Simulation summary

- Fe4CoB2P (I4/mcm), (001) surface: DFT-r2SCAN work function 4.64 eV